According to r2SCAN+U, NaCoF4 in P21/c has a valence-band separation E_v1 − E_v2 within the VBM spin channel of 0.07 eV.